{"compound": "TlAs2O6", "space_group": "P-31m", "method": "r2SCAN", "mean Bader basin volume (Tl) [Å³]": 23.7, "mean Bader basin volume (As) [Å³]": 5.9, "mean Bader basin volume (O) [Å³]": 13.0}
{"compound": "V6CoAu", "space_group": "Pm-3, #200", "method": "r2SCAN", "mean Bader basin volume (V) [Å³]": 11.4, "mean Bader basin volume (Co) [Å³]": 16.6, "mean Bader basin volume (Au) [Å³]": 21.7}
{"compound": "CaRhGeSi2", "space_group": "I4mm, #107", "method": "r2SCAN", "interband ε2 (0.5 eV)": 78, "interband ε2 (0.75 eV)": 69, "interband ε2 (1 eV)": 44, "interband ε2 (1.25 eV)": 31, "interband ε2 (1.5 eV)": 32, "interband ε2 (2 eV)": 14}
{"compound": "RhZnGa2", "space_group": "Cmcm, #63", "method": "r2SCAN", "volume [Å³ per atom]": 15}
{"compound": "YSc2Al6", "space_group": "P6/mmm, #191", "method": "r2SCAN", "bulk modulus [GPa]": 86}
{"compound": "CrPtGa", "space_group": "Cm, #8", "method": "r2SCAN", "bulk modulus [GPa]": 149}
{"compound": "C6H6N2O8U", "space_group": "Pc, #7", "method": "r²SCAN+rVV10", "distance to the next conduction band [eV]": 0.00, "hole mass [m_e]": 13, "hole density of states mass [m_e]": 9.2, "effective density of valence states at 300 K [per cm³]": 7e+20, "distance to the next valence band [eV]": 0.00}
{"compound": "ScHfPdAu", "space_group": "F-43m, #216", "method": "r2SCAN", "colour CIELAB (L*)": 72, "colour CIELAB (a*)": 6, "colour CIELAB (b*)": 27, "colour CIELAB (C*)": 28}
{"compound": "CaAlTaO5", "space_group": "P2_1/c, #14", "method": "r2SCAN", "calculated band gap [eV]": 4.5}
{"compound": "Mn3Al", "space_group": "Pmmm, #47", "method": "r2SCAN", "shear modulus [GPa]": 63.9, "Young's modulus [GPa]": 153, "Poisson ratio": 0.20, "density [g/cm³]": 5.73, "hydrostatic bulk modulus [GPa]": 84.5, "universal anisotropy index": 3.7}
{"compound": "Cs2SnICl3", "space_group": "I4mm", "method": "r²SCAN+rVV10", "band centre from the valence band top (filled shells, I 5p) [eV]": -2.18, "electrons per atom (filled shells, Cl 3p)": 5.6, "band centre from the valence band top (filled shells, Cl 3p) [eV]": -3.71}
{"compound": "Ca2Ga3Ge", "space_group": "Cm", "method": "r2SCAN", "electrons per atom (filled shells, Ga 4s)": 1.2, "band centre from the Fermi level (filled shells, Ga 4s) [eV]": -6.52, "electrons per atom (filled shells, Ga 4p)": 2.4, "band centre from the Fermi level (filled shells, Ga 4p) [eV]": -3.14, "electrons per atom (filled shells, Ge 4s)": 1.5, "band centre from the Fermi level (filled shells, Ge 4s) [eV]": -8.61}
{"compound": "C12H17BO4S", "space_group": "P-1, #2", "method": "r²SCAN+rVV10 shifted to the HSE06 gap", "refractive index at long wavelengths": 1.68, "electronic permittivity": 2.82, "refractive index at 589 nm": 1.71, "birefringence at long wavelengths": 0.228, "birefringence at 589 nm": 0.262, "Abbe number": 27}
{"compound": "CaIn4Ga2", "space_group": "P4/nbm, #125", "method": "r2SCAN", "interband ε2 (0.5 eV)": 37, "interband ε2 (0.75 eV)": 26, "interband ε2 (1 eV)": 39, "interband ε2 (1.25 eV)": 38, "interband ε2 (1.5 eV)": 38, "interband ε2 (2 eV)": 37}
{"compound": "Nb4NiP", "space_group": "P4/mcc", "method": "r2SCAN", "mean Bader basin volume (Nb) [Å³]": 15.8, "mean Bader basin volume (Ni) [Å³]": 14.4, "mean Bader basin volume (P) [Å³]": 15.9}
{"compound": "Ba2Cd(BO3)2", "space_group": "C2/m, #12", "method": "r2SCAN", "distance to the next valence band [eV]": 0.09}
{"compound": "Fr2PdBr5", "space_group": "P4/mmm, #123", "method": "r²SCAN+rVV10 shifted to the HSE06 gap", "refractive index at 589 nm (across c)": 2.22, "refractive index at 589 nm (along c)": 0.10}
{"compound": "Ga5Al4", "space_group": "I4/mmm, #139", "method": "r2SCAN", "unscreened plasma energy of free electrons [eV]": 11.14, "least unscreened plasma energy over polarisations [eV]": 11.08, "lowest plasmon [eV]": 14.55, "plasmonic quality −ε1/ε2 at 633 nm": 3.1, "sunlight absorbed by an opaque piece [%]": 7, "daylight through a 10 nm film [%]": 7}
{"compound": "UHO", "space_group": "F-43m, #216", "method": "r2SCAN", "wavelength (dip in reflectance) [nm]": 600, "reflectance (dip in reflectance) [%]": 21}
{"compound": "Ag5Mg3F12", "space_group": "P-62m, #189", "method": "r2SCAN", "mean Bader basin volume (Ag) [Å³]": 16.7, "mean Bader basin volume (Mg) [Å³]": 4.5, "mean Bader basin volume (F) [Å³]": 13.0}
{"compound": "CsNa2Pu2Br7", "space_group": "I4/mmm, #139", "method": "r²SCAN+rVV10", "volume [Å³ per atom]": 34}
{"compound": "Ba7Al4Sn9", "space_group": "Fmm2, #42", "method": "r2SCAN", "electrons per atom (filled shells, Sn 5p)": 3.3, "band centre from the Fermi level (filled shells, Sn 5p) [eV]": -2.23}
{"compound": "BaCeNiS3", "space_group": "Cmcm, #63", "method": "r2SCAN", "electron effective mass [electron masses]": 17.00}
{"compound": "C16H8Cl2N2O2S2", "space_group": "P-1", "method": "r²SCAN+rVV10", "mean Bader charge (C) [e]": 0.22, "mean Bader charge (H) [e]": 0.20, "mean Bader charge (O) [e]": -1.22, "mean Bader charge (N) [e]": -1.37, "mean Bader charge (S) [e]": 0.32, "mean Bader charge (Cl) [e]": -0.26}